Calculated properties

| Crystal | Space group | Method | Result |
|---|---|---|---|
| thorium zirconium fluoride ThZrF8 | P-42m | DFT-HSE06 | computed least direct gap 7.88 eV |
| LuPrO3 perovskite | - | DFT-r2SCAN | formation energy -3.71 eV per atom |